Calculated properties

Formula  Case  Method  Remark  Static k value perpendicular to the c-axis at fixed strain  Static relative permittivity ε<sub>r</sub> along c at constant strain
wurtzite-structure Al<sub>0.75</sub>Sc<sub>0.25</sub>N with 6.25% anion-site occupancy by oxygen and 2.08% charge-compensating metal-site vacancies  (0001) thin film under +1% biaxial strain, one quasirandom Al<sub>35</sub>Sc<sub>12</sub>N<sub>45</sub>O<sub>3</sub> supercell  r²SCAN  not checked against measurements  9.04  11.96
wurtzite-structure AlN with 6.25% anion-site occupancy by oxygen and 2.08% charge-compensating metal-site vacancies  (0001) film under +2% biaxial epitaxial strain, Al<sub>47</sub>N<sub>45</sub>O<sub>3</sub> cell  r²SCAN  not checked against measurements  7.91  9.79
Cd-substituted wurtzite ZnO (25% cation-site substitution)  (0001) thin film under -1% biaxial strain, one quasirandom Zn<sub>36</sub>Cd<sub>12</sub>O<sub>48</sub> supercell  LDA  not checked against measurements; the gap is narrow, which makes responses unsure  11.24  11.67
Y-substituted wurtzite Ga<sub>0.75</sub>Sc<sub>0.25</sub>N (4.17% cation-site substitution)  0 GPa, Ga<sub>34</sub>Sc<sub>12</sub>Y<sub>2</sub>N<sub>48</sub> quasirandom supercell, single configuration  r²SCAN  not checked against measurements  10.74  13.15